First-principles data

r2SCAN predicts that Ir2RuZr [P4/mmm] has a nearest neighbours (Ru–Ir) of 2.79 Å and a nearest neighbours (Zr–Ir) of 2.79 Å.
r2SCAN predicts that CaIn2N2 [R-3m] has a nearest neighbours (In–N) of 2.25 Å and a nearest neighbours (Ca–N) of 2.49 Å.
r2SCAN+U gives AmMn3O12Ra4 [R-3m] a nearest neighbours (Mn–O) of 1.90 Å, a nearest neighbours (Am–O) of 2.20 Å and a nearest neighbours (Ra–O) of 2.91 Å.
r2SCAN predicts that Li6NaO8RbSi2 [C2/m] has a nearest neighbours (Si–O) of 1.64 Å, a nearest neighbours (Li–O) of 1.88 Å, a nearest neighbours (Na–O) of 2.52 Å and a nearest neighbours (Rb–O) of 2.92 Å.
r2SCAN+rVV10 predicts that KNaIrCl6 [P-31c] has a nearest neighbours (Ir–Cl) of 2.33 Å, a nearest neighbours (Na–Cl) of 2.77 Å and a nearest neighbours (K–Cl) of 3.05 Å.
r2SCAN+rVV10 predicts that K2LaUS4 [P2/m] has a nearest neighbours (U–S) of 2.84 Å, a nearest neighbours (La–S) of 2.90 Å and a nearest neighbours (K–S) of 3.19 Å.
r2SCAN predicts that Ca2CuGe3Ir4 [P-4m2] has a nearest neighbours (Ir–Ge) of 2.41 Å, a nearest neighbours (Ir–Cu) of 2.48 Å and a nearest neighbours (Ca–Ir) of 3.15 Å.
r2SCAN predicts that Cr2MnRh6 [C2/m] has a nearest neighbours (Cr–Rh) of 2.63 Å, a nearest neighbours (Mn–Rh) of 2.64 Å and a nearest neighbours (Rh–Rh) of 2.64 Å.
r2SCAN predicts that Au2La8Pt [C2/m] has a nearest neighbours (La–Au) of 3.01 Å and a nearest neighbours (La–Pt) of 3.09 Å.
r2SCAN+U predicts that Am2O6TaV [P2_1/c] has a nearest neighbours (Ta–O) of 1.99 Å, a nearest neighbours (V–O) of 2.11 Å and a nearest neighbours (Am–O) of 2.40 Å.
r2SCAN gives Lu2S6Sc3 [C2/m] a nearest neighbours (Sc–S) of 2.58 Å and a nearest neighbours (Lu–S) of 2.64 Å.
r2SCAN predicts that Sc3TiNi8 [R3m] has a nearest neighbours (Ni–Ni) of 2.38 Å, a nearest neighbours (Sc–Ni) of 2.76 Å and a nearest neighbours (Ti–Ni) of 2.79 Å.
r2SCAN predicts that GaAm2SbO7 [Imma] has a nearest neighbours (Sb–O) of 1.98 Å, a nearest neighbours (Ga–O) of 2.00 Å and a nearest neighbours (Am–O) of 2.23 Å.
r2SCAN gives RhTi2W [P4/mmm] a nearest neighbours (Ti–Rh) of 2.71 Å and a nearest neighbours (Ti–W) of 2.71 Å.
r2SCAN gives Li4S8SbY3 [R-3m] a nearest neighbours (Li–S) of 2.73 Å, a nearest neighbours (Y–S) of 2.73 Å and a nearest neighbours (Sb–S) of 2.74 Å.
r2SCAN+rVV10 gives CrK2P2S7 [C2/m] a nearest neighbours (P–S) of 1.98 Å, a nearest neighbours (Cr–S) of 2.40 Å and a nearest neighbours (K–S) of 3.16 Å.